Computed values

a Ga vacancy near the interface of SiO2 on GaN(1-100), 6.3 Å into the GaN from interface 1, at a site bonded to 4 N / HISS (remark: one site in one model; a metastable level in HSE06; the defect moves or rebonds away from this site; a broken-symmetry spin state; the same calculation in HSE06 missed its lab check) / +2/+1 CTL relative to the GaN VBM: 0.51 eV
Ga vacancy near the Al₂SiO₅/GaN(0001) interface, d = 6.1 Å from interface 1 into GaN, (0001) Ga-face of GaN abutting Al₂SiO₅, NN: 4 N / HISS (remark: one site in one model; a metastable level in HSE06; a broken-symmetry spin state; the same calculation in HSE06 missed its lab check) / +1/0 CTL relative to the GaN VBM: 1.47 eV